First-principles data

Q: What does r2SCAN+rVV10 give for GeTe3 (Pmm2)?
A: The density is 6.29 g/cm^3, the energy above the lowest-energy combination of other phases is 93 meV atom⁻¹, the atomization energy per atom is 2.83 eV per atom and the electronic density of states at the Fermi level N(EF) is 0.35 per eV per atom.

Task: estimate the r2SCAN+rVV10 result for CaSnTe2 (R-3m).
Answer: density 5.31 g/cm^3, energy above the lowest-energy combination of other phases 52 meV atom⁻¹ and atomization energy per atom 3.72 eV per atom

Q: What does r²SCAN give for Cd3Te2S (P3m1)?
A: The density is 5.44 g/cm^3, the energy above the lowest-energy combination of other phases is 46 meV atom⁻¹ and the atomization energy per atom is 2.39 eV per atom.

Task: estimate the GGA-PBEsol result for TiVN2 (R-3m).
Answer: density 5.95 g/cm^3, energy above the lowest-energy combination of other phases 99 meV atom⁻¹ and electronic density of states at the Fermi level N(EF) 0.54 per eV per atom

Q: What does r²SCAN give for Ti47ReGe48 (Pm)?
A: The density is 6.44 g/cm^3, the energy above the lowest-energy combination of other phases is 52 meV atom⁻¹, the atomization energy per atom is 4.91 eV per atom and the electronic density of states at the Fermi level N(EF) is 0.30 per eV per atom.

Q: What does r²SCAN give for WB6O12 (R-3)?
A: The density is 2.91 g/cm^3, the energy above the lowest-energy combination of other phases is 58 meV atom⁻¹ and the atomization energy per atom is 6.61 eV per atom.

Q: What does r²SCAN give for C15 LaPt2 (Fd-3m)?
A: The density is 14.69 g/cm^3, the atomization energy per atom is 6.25 eV per atom and the electronic density of states at the Fermi level N(EF) is 0.302 per eV per atom.

Task: estimate the r2SCAN+rVV10 result for GeSi4H2Br (C2/m).
Answer: density 2.60 g/cm^3, energy above the lowest-energy combination of other phases 56 meV atom⁻¹ and atomization energy per atom 3.78 eV per atom

Task: estimate the r2SCAN+rVV10 result for Pd(SeO3)2 (P21/c).
Answer: density 4.96 g/cm^3, energy above the lowest-energy combination of other phases 35 meV atom⁻¹ and atomization energy per atom 3.68 eV per atom

Task: estimate the r²SCAN result for Y11Ta4TcO28 (P1).
Answer: density 6.44 g/cm^3, energy above the lowest-energy combination of other phases 39 meV atom⁻¹ and atomization energy per atom 7.25 eV per atom

Q: What does r²SCAN give for Cs2SrCaI6 (P21/c)?
A: The density is 3.97 g/cm^3, the energy above the lowest-energy combination of other phases is 8 meV atom⁻¹ and the atomization energy per atom is 3.15 eV per atom.

Task: estimate the r²SCAN result for rock-salt BaO.
Answer: density 5.98 g/cm^3 and atomization energy per atom 5.20 eV per atom
Measurements on it find a density of 5.992 g/cm³ (rock salt, 298 K, X-ray density) and a cohesive energy of 5.15 eV per atom (from formation heats).

Task: estimate the rev-vdW-DF2 result for ZnS (Pnma).
Answer: density 3.88 g/cm^3 and energy above the lowest-energy combination of other phases 124 meV atom⁻¹
Experimentally, ZnS (phase not stated) has a density of 4.1 g/cm³.

Q: What does r2SCAN+rVV10 give for Cu2O (Pn-3m)?
A: The density is 6.28 g/cm^3 and the atomization energy per atom is 4.19 eV per atom.
In the lab, it shows a density of 6106 kg/m³ (cuprite) and a cohesive energy of 1094.4 kJ/mol (standard enthalpy of atomisation at 298 K).

Task: estimate the r²SCAN result for Na3SbO4 (P2/c).
Answer: density 4.36 g/cm^3, energy above the lowest-energy combination of other phases -95 meV atom⁻¹ and atomization energy per atom 3.97 eV per atom

Q: What does r²SCAN give for Rb3Y18Sn4Se17 (C2/m)?
A: The density is 5.35 g/cm^3, the energy above the lowest-energy combination of other phases is 9 meV atom⁻¹, the atomization energy per atom is 4.98 eV per atom and the electronic density of states at the Fermi level N(EF) is 0.26 per eV per atom.

Q: What does r2SCAN+rVV10 give for Cu2InGaTe2Se2 (C2)?
A: The density is 5.89 g/cm^3, the energy above the lowest-energy combination of other phases is 34 meV atom⁻¹ and the atomization energy per atom is 3.46 eV per atom.

Task: estimate the r2SCAN+rVV10 result for MgSb2Te2 (P-3m1).
Answer: density 5.83 g/cm^3, atomization energy per atom 2.91 eV per atom and electronic density of states at the Fermi level N(EF) 0.04 per eV per atom

Task: estimate the r2SCAN+U result for Mo31SiO47N (P1).
Answer: density 6.58 g/cm^3 and energy above the lowest-energy combination of other phases 23 meV atom⁻¹

Q: What does r2SCAN+U+rVV10 give for PdV2F12 (P-1)?
A: The density is 3.89 g/cm^3 and the energy above the lowest-energy combination of other phases is -14 meV atom⁻¹.

Task: estimate the r²SCAN result for Al3O4(OH) (C2) (without spin polarization).
Answer: density 3.75 g/cm^3 and atomization energy per atom 5.94 eV per atom

Task: estimate the r²SCAN result for RbTi2N3 (P-3m1).
Answer: density 5.02 g/cm^3 and atomization energy per atom 5.41 eV per atom

Task: estimate the r2SCAN+U result for pyrochlore Y2V2O7.
Answer: density 5.20 g/cm^3 and energy above the lowest-energy combination of other phases 40 meV atom⁻¹

Q: What does r²SCAN give for Cs2BeO2 (I4/mmm)?
A: The density is 4.18 g/cm^3, the energy above the lowest-energy combination of other phases is 93 meV atom⁻¹ and the atomization energy per atom is 4.03 eV per atom.

Task: estimate the r2SCAN0 result for PbSc7In7GeF48 (P1).
Answer: density 3.86 g/cm^3

Task: estimate the r²SCAN result for LaFe2Ge2 (I4/mmm).
Answer: density 7.18 g/cm^3, energy above the lowest-energy combination of other phases 43 meV atom⁻¹, atomization energy per atom 4.64 eV per atom and electronic density of states at the Fermi level N(EF) 0.55 per eV per atom

Q: What does r2SCAN+rVV10 give for Ca2AsI (R-3m)?
A: The density is 3.85 g/cm^3, the energy above the lowest-energy combination of other phases is -42 meV atom⁻¹ and the atomization energy per atom is 3.89 eV per atom.

Task: estimate the GGA-PBEsol result for Ti6PdAu (Pm-3).
Answer: density 7.76 g/cm^3, energy above the lowest-energy combination of other phases 2 meV atom⁻¹ and electronic density of states at the Fermi level N(EF) 1.10 per eV per atom

Q: What does r2SCAN+rVV10 give for calcium ferrite-type MgAl2O4 (Pnma)?
A: The density is 3.98 g/cm^3, the energy above the lowest-energy combination of other phases is 80 meV atom⁻¹ and the atomization energy per atom is 6.18 eV per atom.
In experiments on MgAl2O4 (Fd-3m), the cohesive energy is 6.101 eV per atom. In experiments on MgAl2O4 (spinel, Fd-3m), the density is 3.58 g/cm³ (transparent ceramic).

Task: estimate the r2SCAN+rVV10 result for NaIn3Se3 (Pnnm).
Answer: density 5.37 g/cm^3, energy above the lowest-energy combination of other phases 3 meV atom⁻¹ and atomization energy per atom 3.22 eV per atom

Q: What does r²SCAN give for Mn3Nb8O16 (Pmna)?
A: The density is 5.93 g/cm^3, the atomization energy per atom is 6.43 eV per atom and the electronic density of states at the Fermi level N(EF) is 0.088 per eV per atom.

Task: estimate the r²SCAN result for Sr2ScSbO6 (P21/c).
Answer: density 5.58 g/cm^3, energy above the lowest-energy combination of other phases -94 meV atom⁻¹ and atomization energy per atom 5.69 eV per atom
Measurements on Sr2ScSbO6 (tetragonal) find a density of 5.49 g/cm³.